First-principles data

crystal  symmetry  functional  ΔEf [eV/atom]
NaScPuCl6  P-31c  r2SCAN+rVV10  -2.36
Li2ZnSi  P63/mmc  r²SCAN  -0.32
CsPbPSe4  P21/m  r2SCAN+rVV10  -0.70
Ba2PrRuO6  C2/m  r²SCAN  -2.62
CsRb3Ag2As2  Pm  r2SCAN+rVV10  -0.47
BaLa5P6  C2/m  r2SCAN+rVV10  -1.64
Ca3Y  P4/nmm  r²SCAN  0.04
RbCuBr3  I4/mmm  r2SCAN+U+rVV10  -1.07
La5Pb3C  P63/mcm  r²SCAN  -0.70
Mn2IrSi  F-43m  r²SCAN  -0.42
ZrNbNi  P21/m  r²SCAN  -0.22
CePtH  Cmcm  r²SCAN  -0.90
Rb4HCl2F  P2/m  r2SCAN+rVV10  -1.91
C6H15NO2  P-1  r2SCAN+rVV10  -0.39
Ti4Fe3Pd  P4/mmm  r²SCAN  -0.28
CuAg8  I4/mmm  r²SCAN  0.03
HfZn3Ga3  R-3m  r²SCAN  -0.19
Sc5NiRu4  P4/mmm  r²SCAN  -0.58
C24H18N4O6PdS2  P-1  r2SCAN+rVV10  -0.17
CaMgZnAl  F-43m  r²SCAN  -0.15
BaCaCuGe3  Fmmm  r²SCAN  -0.55
Ba2AlTaS6  R-3m  r²SCAN  -1.70
SrFe4Cm3O12  Pm  r2SCAN+U  -2.58
Sr2Pt4Si3Sb  P-4m2  r²SCAN  -0.90
CuZn5  Cm  r²SCAN  -0.06
Ac2Mg6Si3  P-62m  r²SCAN  -0.37
C10H14Cl6S2Sb2  P21/c  r2SCAN+rVV10  -0.33
Rh2HfGa  P4/mmm  r²SCAN  -0.90
CaPd2In  P63/mmc  r²SCAN  -0.72
ScCu9Ga2  R-3m  r²SCAN  -0.07
KVP4O12  C2/m  r2SCAN+U  -2.50
Zr4Cu2S  C2/m  r²SCAN  -0.60